Q: What does r²SCAN with semicore states give for an In atom (bonded to 6 O at 2.13 to 2.30 Å) in amorphous In-Zn mixed oxide with a molar In-to-Zn ratio of 5:1 (defect-free, quenched sample 7) (remark: such values missed their lab check, which had only other elements; a learned potential made the glass)?
A: The nuclear quadrupole interaction constant C_Q(¹¹⁵In) is 169 MHz.

Task: estimate the HSE06 on r²SCAN geometries result for an In atom (bonded to 5 O; 3.80 Å from the defect) at an O vacancy holding one H (charge +1; as H on metal; the missing O was bonded to 4 In; nearest metals In at 2.3 Å, In at 2.4 Å, In at 2.5 Å, In at 2.5 Å and In at 3.0 Å) in amorphous In2O3 (remark: such values missed their lab check, which had only other elements; a learned potential made the glass).
Answer: nuclear quadrupole interaction constant C_Q(¹¹⁵In) 197 MHz

Q: What does r2SCAN meta-GGA give for an In atom (bonded to 6 O; to 4 O without the defect; 3.94 Å from the defect) at an O vacancy holding one H (charge +1; as H on metal; the missing O was bonded to 3 In; nearest metals In at 2.0 Å, In at 2.3 Å, In at 3.4 Å, In at 3.6 Å and In at 3.8 Å) in amorphous In-Zn mixed oxide with a molar In-to-Zn ratio of 2:1 (remark: such values missed their lab check, which had only other elements; a learned potential made the glass)?
A: The nuclear quadrupole interaction constant C_Q(¹¹⁵In) is 250 MHz and the asymmetry parameter η of the electric field gradient tensor is 0.20.

Task: estimate the HSE06 on r²SCAN geometries result for an In atom (bonded to 5 O; to 6 O without the defect; 2.23 Å from the defect) at an O vacancy (charge 0; the missing O was bonded to 4 In; nearest metals In at 1.7 Å, In at 2.2 Å, In at 2.4 Å, In at 2.8 Å and In at 3.3 Å) in amorphous In-Ga mixed oxide with a molar In-to-Ga ratio of 3:1 (remark: such values missed their lab check, which had only other elements; a learned potential made the glass; it may ionize in a larger cell).
Answer: nuclear quadrupole interaction constant C_Q(¹¹⁵In) 189 MHz